First-principles data

*CH2CHCC → *CHCHCC + *H over Mo(110) | r2SCAN+rVV10//rev-vdW-DF2 (remark: the same calculation in rev-vdW-DF2 missed its lab check) | ETS − EIS, with the adsorbed reactant as initial state 0.55 eV
benzaldehyde adsorbed on TiN(111), with a full layer of O in the places of the next N, and H on one O in three, undissociated, 1.08 molecules/nm² | r2SCAN+rVV10 (remark: not checked against measurements; an idealized termination; a bond of the surface opens) | adsorption energy (negative if bound) -1.07 eV
*CH3C(CH)C(CH2)CH3 → *CH3C(C)C(CH2)CH3 + *H over Ru(10-15) | RPBE//rev-vdW-DF2 | ETS − EIS, with the adsorbed reactant as initial state 0.21 eV
MnP-type NiSi, vacancy-mediated aluminum diffusion on the nickel sublattice, path: the lowest for long-range travel along one line | DFT (PBEsol) (remark: not checked against measurements) | activation energy for migration 2.52 eV